DFT results

formula  system  method  remark  result
iPrOH adsorbed on bare α-quartz SiO2(0001), closed by siloxane bridges  coverage 0.70 per nm², intact  r2SCAN+rVV10  -  deformation energy of the surface 0.01 eV; deformation energy of the adsorbate 0.01 eV; interaction energy of the deformed adsorbate and surface -0.35 eV; nonlocal dispersion term of the adsorption energy -0.20 eV
C2H4 adsorbed on amorphous Al2O3 with 7.2 F per nm²  coverage 0.90 per nm², intact  r2SCAN+rVV10  one small patch, and a learned potential made the glass; the surface is metastable, as it has a lower form  deformation energy of the surface 0.23 eV; deformation energy of the adsorbate 0.01 eV; interaction energy of the deformed adsorbate and surface -1.00 eV; nonlocal dispersion term of the adsorption energy -0.17 eV; zero-point energy change on adsorption 0.07 eV; highest harmonic wavenumber of the adsorbate 3223 cm-1
HfI4(ads) on TiN(111) with NH termination, one NH on every next nitrogen lattice site  coverage 1.08 per nm², intact  r2SCAN+rVV10  an idealized termination  deformation energy of the surface 1.48 eV; deformation energy of the adsorbate 4.40 eV; interaction energy of the deformed adsorbate and surface -7.79 eV; nonlocal dispersion term of the adsorption energy -0.96 eV; zero-point energy change on adsorption 0.01 eV; highest harmonic wavenumber of the adsorbate 143 cm-1
AlMe2Cl adsorbed on AlN(0001), with OH on three in four of the top Al atoms and H2O on the rest  coverage 1.00 per nm², intact  r2SCAN+rVV10  the slab has an unscreened polarization field; the surface is metastable, as it has a lower form  deformation energy of the surface 0.88 eV; deformation energy of the adsorbate 0.74 eV; interaction energy of the deformed adsorbate and surface -3.40 eV; nonlocal dispersion term of the adsorption energy -0.35 eV
SiH3(NMe2) adsorbed on amorphous HfO2 with 6.7 F per nm²  coverage 0.84 per nm², intact  r2SCAN+rVV10  one small patch, and a learned potential made the glass; the surface is metastable, as it has a lower form  deformation energy of the surface 0.29 eV; deformation energy of the adsorbate 0.24 eV; interaction energy of the deformed adsorbate and surface -1.88 eV; nonlocal dispersion term of the adsorption energy -0.47 eV
BuNH2 adsorbed on bare Ru(0001)  coverage 0.99 per nm², intact  r2SCAN+rVV10  -  deformation energy of the surface 0.06 eV; deformation energy of the adsorbate 0.08 eV; interaction energy of the deformed adsorbate and surface -1.99 eV; nonlocal dispersion term of the adsorption energy -0.57 eV
EtOH adsorbed on bare rutile SnO2(110)  coverage 0.78 per nm², intact  r2SCAN+rVV10  -  deformation energy of the surface 0.35 eV; deformation energy of the adsorbate 0.33 eV; interaction energy of the deformed adsorbate and surface -2.72 eV; nonlocal dispersion term of the adsorption energy -0.34 eV
phenol adsorbed on bare Co(0001)  coverage 1.19 per nm², intact  r2SCAN+rVV10  -  deformation energy of the surface 0.20 eV; deformation energy of the adsorbate 0.98 eV; interaction energy of the deformed adsorbate and surface -2.97 eV; nonlocal dispersion term of the adsorption energy -0.74 eV